Simulation summary

According to transition-state theory on HSE06-D3(BJ)//r²SCAN+rVV10, the reaction N-H* + MoCl5 → N-MoCl4* + HCl on (101) face of α-cristobalite (SiO2) bearing 4.9 NH2 groups per square nanometer (1.63 nm² cell, gas at 10 Pa) (remark: r2SCAN+rVV10 missed its lab check on sticking probabilities; the slab has a lower form; the surface is metastable, as it has a lower form) has an Arrhenius activation energy of the reaction from the adsorbed state at 250 °C of 0.39 eV, a log10 of the first-order rate constant for reaction of the adsorbed species, in s⁻¹, at 250 °C of 8.5 and a log10 of the reaction probability per surface collision at 250 °C of 0.0.